When the second intermediate in the aqueous cleavage of the Si-C bond of SiF3-CH3 (a cluster model of a low-k organosilicate) by water (2 further explicit waters, in pure water, associative path; at this point: adduct) is calculated with B3LYP-D4/C-PCM, the Si-C distance (bond to the leaving group) is 1.863 Å, the Si-O distance (new bond) is 1.706 Å and the angle between the new bond and the bond to the leaving group is 123 degrees.
We ran HSE06 on r2SCAN geometries on an In atom (neighbours O at 2.07, 2.07, 2.18, 2.21, 2.43 and 2.43 Å; nearest metal Zn at 2.93 Å; 7.57 Å from the defect) at an O vacancy holding one H (charge 0; as H on metal; the missing O was bonded to 2 In and 2 Zn; nearest metals Zn at 1.7 Å, Zn at 1.7 Å, In at 2.7 Å, Ga at 3.0 Å and In at 3.2 Å) in amorphous InGaZnO4 (cooled at 270 K/ps) (remark: not checked against measurements; a learned potential made the glass; the structure isn't a minimum in HSE06; it may ionize in a larger cell; this method's Ga and In couplings were 30 to 70% too small in two measured radicals; the isotropic part lacks core polarization; this form is never the stable one in HSE06) and found that its isotropic ¹¹⁵In hyperfine coupling is 33.1 MHz, its principal ¹¹⁵In hyperfine value (smallest in size) is 32.5 MHz, its principal ¹¹⁵In hyperfine value (middle in size) is 32.8 MHz and its principal ¹¹⁵In hyperfine value (largest in size) is 34.1 MHz.
We ran r2SCAN+rVV10 on rescaled rev-vdW-DF2 geometries on the MnP-type RhSi(011) slab with one Al-for-Si substitution 4.2 Å from its Si-terminated surface (lattice constants ordered b < a < c) (remark: the same calculation in rev-vdW-DF2 missed its lab check on pure metals) and found that its substitution energy (Al taken from solid Al, Si returned to solid Si) is 0.28 eV.
When the second transition state (TS2) on the pathway in which H2PO4⁻ attacks Si(OH)2F-OSi(OH)3 (a cluster representing SiO2) in water and breaks its Si–O bond (3 further explicit waters, etchant at 1 mol/L, associative path; at this point: Si-O breaks and H transfer) is calculated with B3LYP-D4/C-PCM, the Si-O distance (bond to the leaving group) is 1.916 Å and the magnitude of the imaginary frequency is 438 cm-1.
We ran LAK on r2SCAN geometries on an O atom (neighbours Zn at 1.84 Å (which has 4 O), In at 2.07 Å (5 O), In at 2.12 Å (5 O); 3.06 Å from the defect) at an O vacancy holding one H (charge +1; as H on metal; the missing O was bonded to 3 In and 1 Zn; nearest metals In at 1.9 Å, In at 2.5 Å, In at 2.5 Å, Zn at 2.6 Å and In at 3.3 Å) in amorphous In-Ga-Zn oxide (In:Ga:Zn = 5:1:3) (remark: such values missed their lab check; a learned potential made the glass; includes a lasting rearrangement of the glass) and found that its quadrupole coupling C_Q of ¹⁷O is 4.75 MHz and its field-gradient asymmetry η is 0.30.
When AlH3(N(CH3)3) adsorbed on Al/Ni-terminated NiAl(110) precovered with 2.4 acac per nm² (1.64 nm² cell, acac: acetylacetonate) is calculated with rev-vdW-DF2, the shortest bond from adsorbate Al to surface Ni is 2.43 Å, the shortest bond from adsorbate Al to surface Al is 2.77 Å, the shortest bond from adsorbate H to surface Ni is 1.57 Å, the shortest bond from adsorbate H to surface Al is 1.71 Å, the Al-N bond length within the adsorbate is 2.09 Å and the longest C-N bond length within the adsorbate is 1.49 Å.
We ran ωB97M-V/SMD//B3LYP-D4 on NH2O⁻-induced splitting of GeH2(SiH3)-SiH3 (SiGe model cluster) at its Ge–Si bond under aqueous conditions (explicit solvation by 3 extra waters, 1 molar etchant, direct channel, not via an adduct) (remark: this method missed its lab check; ωB97M-V's barriers for Ge and SiGe are far above those from measured etch rates) and found that its gas-phase electronic part of the Gibbs energy barrier at 25 °C is 36.6 kJ/mol, its continuum solvation part of the Gibbs energy barrier at 25 °C is 47.9 kJ/mol, its zero-point part of the Gibbs energy barrier at 25 °C is -7.2 kJ/mol, its thermal enthalpy part of the Gibbs energy barrier at 25 °C is 2.4 kJ/mol and its entropic (-TΔS) part of the Gibbs energy barrier at 25 °C is 46.5 kJ/mol.
We ran DD-PBE0 on HSE06 geometries on interstitial Na in alpha-quartz SiO2 (P3221) (charge 0, spin 1/2, about C1 symmetry, nucleus: Na with 6 O at 2.18 to 2.42 Å, part of the defect, 2.71 Å from the atom with the most spin) (remark: this charge is never the stable one) and found that its quadrupole coupling eQVzz/h of ²³Na is -4.04 MHz and its net spin on the atom (in its Voronoi cell) is 0.002 electrons.
When the gas-phase dissociative electron attachment e⁻ + Me2O → CH2OMe⁻ (rearranged) + H (parent molecule: dimethyl ether) is calculated with CCSD(T)//ωB97X-D3(BJ) (remark: not checked against measurements), the thermochemical threshold energy at 0 K is 2.26 eV.
We ran PBE0-D3(BJ)//ωB97X-D3(BJ) on the gas-phase dissociative electron attachment e⁻ + MoCl4(PMe3)2 → MoCl3(PMe3)2 + Cl⁻ (remark: not checked against measurements) and found that its thermochemical threshold energy at 0 K is -0.32 eV.
We ran rev-vdW-DF2 on the reaction Ru(acac)2(CO)2* → Ru(acac)(CO)2* + acac* on Ru(0001) precovered with 7.5 H per nm² (1.59 nm² cell, acac: acetylacetonate) (remark: this method missed its lab check on clean surfaces' barriers; any barrier to entering the layer is left out; the saddle is mainly another motion than the bond's breaking) and found that its energy of the transition state relative to the gas-phase reactant is -1.91 eV.
We ran transition-state theory on ωB97M(2)//PBE0-D3(BJ) with Lindemann falloff on the gas-phase reaction Zr(CH3O)(MeCp)2(CH3) → Zr(HCHO)(MeCp)2 + CH4 (remark: the same calculation in ωB97M-V missed its lab check on main-group rates) and found that its log10 of the rate constant in s⁻¹ (300 °C, in 100 Pa of N2) is -0.9.
When aqueous [TaOF2(OH)3]²⁻ (octahedral, singlet) is calculated with ωB97M-V/SMD//B3LYP-D4 with no outer waters, the lowest Wiberg bond order from Ta to F is 0.40, the highest Wiberg bond order from Ta to F is 0.53, the Wiberg bond order from Ta to oxo is 1.56, the lowest Wiberg bond order from Ta to hydroxide is 0.68 and the highest Wiberg bond order from Ta to hydroxide is 0.70.
When a Zn atom (neighbours O at 1.90, 1.93 and 1.98 Å; nearest metal Ga at 3.08 Å; 2.06 Å from the defect) at an O vacancy (charge +1; the missing O was bonded to 1 Ga and 3 Zn; nearest metals Ga at 1.6 Å, Zn at 2.0 Å, Zn at 2.1 Å, Zn at 2.3 Å and Zn at 3.3 Å) in non-crystalline In–Ga–Zn oxide with [In]:[Ga]:[Zn] = 1:1:2 is calculated with HSE06 on r2SCAN geometries (remark: not checked against measurements; a learned potential made the glass; the isotropic part lacks core polarization; this form is never the stable one in HSE06), the isotropic ⁶⁷Zn hyperfine coupling is 31.3 MHz, the principal ⁶⁷Zn hyperfine value (smallest in size) is 26.6 MHz, the principal ⁶⁷Zn hyperfine value (middle in size) is 27.5 MHz and the principal ⁶⁷Zn hyperfine value (largest in size) is 39.7 MHz.
We ran PBEsol on the band of the symmetric N-H stretch of NH2 bonded to Hf and Si (one mode per cell) at the reacting site after the step N-H* + Hf(NEtMe)4 → N-Hf(NEtMe)3* + HNEtMe on β-Si3N4(0001) with 6.0 NH2 and 6.0 NH per nm² (1.5 nm² cell) (remark: such values missed their lab check in r2SCAN+rVV10; the product may have lower forms) and found that its harmonic wavenumber is 3351 cm-1.
When a single Ru adatom on Co(0001) with Ti in a quarter of its top layer is calculated with r2SCAN+rVV10 (remark: this method missed its lab check on metal adatoms; the added element's arrangement is assumed), the adsorption energy from the free atom (negative if bound) is -5.625 eV.
When a Cu substitutional on Ga (CuGa) in monoclinic gallium oxide (charge 0, spin 1, on the Ga site with 6 O at a mean 2.00 Å, about Cs symmetry, nucleus: Cu with 6 O at 1.94 to 2.05 Å, part of the defect and with the most spin) is calculated with HSE06, the net spin on the atom (in its Voronoi cell) is 1.096 electrons, the net s spin on the atom (in its PAW sphere) is -0.007 electrons, the net p spin on the atom (in its PAW sphere) is -0.011 electrons and the net d spin on the atom (in its PAW sphere) is 1.122 electrons.
When the reaction SiH3OCH(CH2N(CH3)2)(CH3)* → dmap* + SiH3* on Ni(111) (dmap: 1-dimethylamino-2-propoxide) is calculated with harmonic transition-state theory on optB88-vdW//rev-vdW-DF2 (remark: the same calculation in rev-vdW-DF2 missed its lab check on barriers; the path may rise further; it probably has a faster way to split; only an estimate, as no saddle converged; further bonds break past the saddle), the log10 of the forward rate constant in s⁻¹ (200 °C) is 9.9, the log10 of the forward rate constant in s⁻¹ (300 °C) is 10.3, the log10 of the forward rate constant in s⁻¹ (400 °C) is 10.6, the log10 of the backward rate constant in s⁻¹ (300 °C, per site at unit coverages) is 0.6 and the log10 of the reaction probability per collision from the gas (300 °C) is 0.0.
We ran ωB97M-V//PBE0-D3(BJ) on the gas-phase reaction B(NEt2)3 → B(NHEt)(NEt2)2 + C2H4 (remark: not checked against measurements) and found that its reaction enthalpy at 298 K is 73.1 kJ/mol, its Gibbs energy of reaction at 298 K and 1 bar is 18 kJ/mol, its Gibbs energy of reaction at 500 K and 1 bar is -21 kJ/mol and its Gibbs energy of reaction at 700 K and 1 bar is -61 kJ/mol.
When the gas-phase dissociative ionization e⁻ + GeBrI → GeBr + I⁺ + 2 e⁻ is calculated with B2GP-PLYP-D3(BJ)//ωB97X-D3(BJ) (remark: not checked against measurements), the thermochemical threshold energy at 0 K is 13.04 eV.
When the second transition state in the aqueous oxidation of the Si-Si bond of SiH2(OH)-SiH3 (a cluster model of silicon) by HO2⁻ (3 further explicit waters, etchant at 1 mol/L, multistep oxidation; at this point: Si-O forms, Si-Si breaks, O-O breaks and H transfer) is calculated with ωB97M-V/SMD//B3LYP-D4, the Si-Si Wiberg bond order (bond to the leaving group) is 0.68, the intrinsic atomic orbital charge on the central Si is 1.04 e and the intrinsic atomic orbital charge on the leaving Si is 0.26 e.
When the He–Cr pair (neutral atoms, isolated) (state: lowest found, energy reference: free atoms) is calculated with scalar-relativistic MP2 (remark: not checked against measurements), the interaction energy (0.3 Å apart) is 492.7 eV, the interaction energy (0.35 Å apart) is 336.9 eV, the interaction energy (0.4 Å apart) is 236.8 eV, the interaction energy (0.45 Å apart) is 171.0 eV, the interaction energy (0.5 Å apart) is 126.8 eV and the interaction energy (0.6 Å apart) is 74.91 eV.
We ran r2SCAN + Boltzmann transport with a constant mean free path on Cu7Cd4As (Pnnm) (r2SCAN structure, axes c < a < b) (remark: this method missed its lab check; the bands' parts of the mean Hall coefficient nearly cancel, so unequal scattering could change even its sign) and found that its apparent carrier density from the size of the mean Hall coefficient at 295 K is 11.4 ×10²² cm⁻³ and its Hall mobility at 295 K per nm of mean free path is 0.318 cm²/(V s).
We ran r2SCAN+rVV10 on a free-standing (110) film of 8 cation layers cut from monoclinic (P21/c) HfO2 (bare) (remark: not checked against measurements) and found that its surface stress along the cell's 5.25 Å edge (positive if tensile) is -2.43 N/m, its surface stress perpendicular to the cell's 5.25 Å edge (positive if tensile) is 1.67 N/m and its magnitude of the shear surface stress along the cell's 5.25 Å edge is 0.23 N/m.
We ran HSE06 on an O vacancy near the interface of amorphous ZrO2 on amorphous SiO2 (3.1 Å into the amorphous SiO2 from interface 1, at a site bonded to 2 Si) (remark: one site in one model) and found that its net spin moment (charge state +1) is 1 μB, its shortest distance across the vacancy, Si-Si (charge state +1) is 4.41 Å and its largest Hirshfeld spin of one atom, on Si (charge state +1) is 0.67 μB.
We ran RPBE//r2SCAN+rVV10 on the reaction Cl* + H* → HCl(g) (recombinative desorption; both atoms leave one Ge atom) with both atoms from the first of two neighbouring top atoms that aren't dimerised (GeH-Cl and GeH-H) on otherwise H-covered Si(001)-2×1, with its top three layers of Ge (2.36 nm² simulation cell) (remark: not checked against measurements) and found that its reaction energy (to the separated products) is 0.72 eV, its reaction energy (to the adsorbed products, before desorption) is 0.68 eV and its desorption energy of the gaseous product is 0.04 eV.
We ran PBEsol on rescaled r2SCAN geometries on a free-standing 0.42 nm thick (110) film of Al (Fm-3m) (3 atomic layers) (remark: this method missed its lab check on elements' work functions) and found that its work function is 4.27 eV.
We ran r2SCAN + a Boltzmann size-effect model on D022 Al3Nb (I4/mmm) ((100) top surface, current in that plane and perpendicular to [010], single crystal with fully diffuse surfaces, D022 structure) (remark: not checked against measurements; its bulk resistivity comes from a calculation that missed its lab check) and found that its square-wire resistivity at 295 K (5 nm wide) is 115 μΩ cm, its square-wire resistivity at 295 K (10 nm wide) is 73.4 μΩ cm and its square-wire resistivity at 295 K (20 nm wide) is 49.8 μΩ cm.
When a vacant Ga site with added H near the interface between amorphous SiO2 and the amorphous InGaZnO4 beneath it (within non-crystalline InGaZnO4, 2.6 Å from interface no. 1) is calculated with r²SCAN (remark: one site in one model; the defect moves or rebonds away from this site; includes a wider rearrangement of the stack; not checked against measurements), the binding energy (positive if bound) relative to interstitial H 6.0 Å into the amorphous InGaZnO4 (Fermi level at the VBM of amorphous InGaZnO4) is 0.64 eV.
We ran rev-vdW-DF2 on the reaction Ti(C6H6)2* → Ti(cyclo[CCHCHCHCHCH])(C6H6)* + H* on Si-terminated C54-TiSi2(111) precovered with 15.4 Si per nm² (1.82 nm² cell) (remark: this method missed its lab check on clean surfaces' barriers; the barrier may be too high, as the path starts above the reactants' lowest state; the layer is metastable; the barrier may be too low, as DFT didn't follow the whole path) and found that its energy of the transition state relative to the gas-phase reactant is -0.69 eV.
When the gas-phase reaction SnMe4 + HF → SnMe3F + CH4 is calculated with PBE0-D3(BJ) (remark: not checked against measurements), the reaction enthalpy at 298 K is -95.7 kJ/mol and the reaction entropy at 298 K and 1 bar is 8 J/(mol K).
When the vacancy–H complex (V_O–H_i) in wurtzite beryllium oxide (charge -1, atom: Be with 4 O at 1.60 to 1.65 Å, 3.1 Å from the defect) is calculated with r2SCAN ΔSCF (remark: such values missed their lab check, which had only other elements), the core-level Be 1s binding-energy shift (relative to the perfect crystal) is -0.76 eV, the initial-state part of the Be 1s shift (relative to the perfect crystal) is -0.73 eV and the final-state (screening) part of the Be 1s shift (relative to the perfect crystal) is -0.03 eV.